{"compound": "HfZr2GeO8", "space_group": "#10", "method": "DFT-PBE", "⟨d_NN⟩ (Zr site, 6-fold coordination) [Å]": 2.105}
{"compound": "ZrSSe", "space_group": "C2/m", "method": "r²SCAN+D3(BJ)", "⟨d_NN⟩ (Zr site, 6-fold coordination) [Å]": 2.626}
{"compound": "ZrSn3S8", "space_group": "#6", "method": "rev-vdW-DF2", "⟨d_NN⟩ (Zr site, 6-fold coordination) [Å]": 2.582}
{"compound": "HfZrO4", "space_group": "#14", "method": "DFT-PBE", "⟨d_NN⟩ (Zr site, 6-fold coordination) [Å]": 2.117}